DFT results

With PBEsol, we obtain for Zr2Pd2InBi [I-42d, No. 122] a compression modulus of 122 GPa.